Calculated properties

Calculations on Pb2AlNbO6 [No. 225] (on the lattice of Ba2AlNbO6) with r²SCAN yield a mh* (harmonic average over directions) of 0.481 mₑ, a G_Hill of 82.85 GPa, an aggregate Young's modulus Y (VRH) of 210.3 GPa, an elastic constant C11 of 227.1 GPa and an elastic constant C12 of 114.1 GPa.
Calculations on Fe5Co2 [No. 12] with PBEsol yield a density of electronic states g(E) within roughly 0.2 eV on either side of the Fermi level of 0.693 states/eV per atom, a spin polarization around the Fermi energy of -14.13 % and a largest atomic spin magnetic moment of 2.535 Bohr magnetons.